Simulation summary

crystal	space group	case	functional	result
Mg2NiO3	Immm	-1% uniaxial strain along [100]	PBE0-1/3	cell volume per atom 9 Å3/atom
ordered Mg0.5Cd0.5At2	I4_1/a	-	HSE06+D3	ρ 6.004 g cm⁻³; average nearest-neighbor distance ⟨dNN⟩ 2.841 Å; unit cell dimension a 6.308 Å; cell parameter along the c axis 27.15 Å; average bond length from Mg to its 4 closest atoms 2.830 Å; average bond length from Cd to its 4 closest atoms 2.898 Å